amorphous MoO3 with 4.1 OH per nm² (a model of molybdenum's native oxide), reaction O-H* + MoF6 → O-MoF5* + HF, 1.46 nm² cell, gas at 10 Pa
functional: transition-state theory on ωB97M-V//r2SCAN+rVV10
remark: r2SCAN+rVV10 missed its lab check on sticking probabilities; a higher saddle may lie on the way; an unconfirmed saddle; an upper limit; from a constrained structure, not a true saddle; one patch of a glass that a learned potential made
Arrhenius activation energy of the reaction from the adsorbed state (250 °C): 0.94 eV
log10 of the rate constant of the reaction from the adsorbed state in s⁻¹ (250 °C): 4.3
log10 of the reaction probability per collision (250 °C): -11.8

bare (100) face of TiN, reaction TiCl4 → TiCl3* + Cl* at a full inhibitor layer of butanethiol (bound by BuSH → C4H9S* + ½ H2; 5.6 per nm²), 1.78 nm² slab cell, gas phase at 10 Pa
functional: transition-state theory on rev-vdW-DF2//r2SCAN+rVV10
remark: not checked against measurements; from a constrained structure, not a true saddle; the inhibitors move aside, over an unknown barrier; the reference layer relaxed to a lower form; the top may be a constrained point on the way into the layer; with estimated vibrations
Arrhenius activation energy of the reaction from the adsorbed state (250 °C): 2.85 eV
log10 of the rate constant of the reaction from the adsorbed state in s⁻¹ (250 °C): -15.4
log10 of the forward rate per site in s⁻¹, ignoring the reverse reaction (250 °C): -25.3

methylated amorphous SiO2 as a model for SiOCH, with 2.8 Si–CH3 nm⁻² and 1.4 OH nm⁻², reaction O-H* + MoO2Cl2 → O-MoO2Cl* + HCl at a full inhibitor layer of acetylacetone (enol) (bound by Hacac + OH* → C5H7O2* + H2O; 0.7 per nm²), 1.45 nm² slab cell, gas phase at 10 Pa
functional: transition-state theory on optB88-vdW//r2SCAN+rVV10
remark: not checked against measurements; one patch of a glass that a learned potential made; the slab may have a lower form; with estimated vibrations
Arrhenius activation energy of the reaction from the adsorbed state (400 °C): 1.89 eV
log10 of the rate constant of the reaction from the adsorbed state in s⁻¹ (400 °C): -1.8
log10 of the reverse rate constant in s⁻¹ (400 °C): 4.7
log10 of the rate constant of desorption of the gaseous product in s⁻¹ (400 °C): 12.5
log10 of the reaction probability per collision (400 °C): -14.7

amorphous Si3N4 surface with 4.3 NH2 nm⁻² and 4.3 NH nm⁻², reaction Mo(CO)6 → Mo(CO)5* + CO at a full inhibitor layer of butanal (bound by butanal → C4H8O*; 0.9 per nm²), 1.16 nm² slab cell, gas phase at 10 Pa
functional: transition-state theory on HSE06-D3(BJ)//r2SCAN+rVV10
remark: not checked against measurements; its edge-sharing tetrahedra may be unusually reactive; one patch of a glass that a learned potential made; the slab has a lower form; with estimated vibrations
Arrhenius activation energy of the reaction from the adsorbed state (250 °C): 1.20 eV
log10 of the rate constant of the reaction from the adsorbed state in s⁻¹ (250 °C): 0.7
log10 of the reverse rate constant in s⁻¹ (250 °C): 5.4
log10 of the reaction probability per collision (250 °C): -10.2

pristine Cu(111), reaction pyrrole → NC4H4* + H* (by N-H scission), 0.88 nm² slab cell, gas phase at 10 Pa
functional: transition-state theory on r2SCAN+rVV10
remark: this method missed its lab check on sticking probabilities
Arrhenius activation energy of the reaction from the adsorbed state (250 °C): 0.92 eV
log10 of the prefactor of the reaction from the adsorbed state in s⁻¹ (250 °C): 12.6
log10 of the rate constant of the reaction from the adsorbed state in s⁻¹ (250 °C): 3.8
log10 of the reverse rate constant in s⁻¹ (250 °C): 3.4
log10 of the reaction probability per collision (250 °C): -4.5

pristine Mo(110), reaction NMe3 → C3H8N* + H* (by C-H scission; NMe3 = trimethylamine), 1.12 nm² slab cell, gas phase at 10 Pa
functional: transition-state theory on optB88-vdW//r2SCAN+rVV10
remark: r2SCAN+rVV10 missed its lab check on sticking probabilities
Arrhenius activation energy of the reaction from the adsorbed state (250 °C): 0.53 eV
log10 of the rate constant of the reaction from the adsorbed state in s⁻¹ (250 °C): 7.4
log10 of the reverse rate constant in s⁻¹ (250 °C): 0.9
log10 of the reaction probability per collision (250 °C): 0.0

pristine Ru(0001), reaction C2H5O* + H2 → EtOH + H* at a full inhibitor layer of ethanol (bound by EtOH → C2H5O* + ½ H2; 5.7 per nm²), 1.57 nm² slab cell, gas phase at 10 Pa
functional: transition-state theory on optB88-vdW//r2SCAN+rVV10
remark: r2SCAN+rVV10 missed its lab check on layers' densities and losses; a barrierless path may exist; a higher saddle may lie on the way; includes a rearrangement of the surface; the adsorbed molecule has a nearly broken bond
Arrhenius activation energy of the reaction from the adsorbed state (250 °C): 0.23 eV
log10 of the rate constant of the reaction from the adsorbed state in s⁻¹ (250 °C): 10.3

amorphous HfO2 with 6.7 OH per nm², reaction MoOF4 → MoOF3* + F*, 1.19 nm² cell, gas at 10 Pa
functional: transition-state theory on rev-vdW-DF2//r2SCAN+rVV10
remark: this method missed its lab check on sticking probabilities; a higher saddle may lie on the way; includes a rearrangement of the surface; one patch of a glass that a learned potential made; other bonds change too; the adsorbed molecule has a nearly broken bond
Arrhenius activation energy of the reaction from the adsorbed state (250 °C): 0.95 eV
log10 of the rate constant of the reaction from the adsorbed state in s⁻¹ (250 °C): 4.7
log10 of the forward rate per site in s⁻¹, ignoring the reverse reaction (250 °C): 4.1